Simulation summary

- V4FeW3 (space group Im-3m): SCAN (remark: doubtful: it includes the strain energy of another functional's geometry) formation energy referenced to the Pm3̄m phases of VW and VFe 40.30 meV/atom